intermetallic MnFe₃ [#139] was studied in r2SCAN meta-GGA, where its net magnetic moment μ equals 2.93 μ_B/atom.
Within r2SCAN meta-GGA, intermetallic Sc₄NiGa [#15] is found to have a net magnetic moment μ of 0.31 μ_B/atom.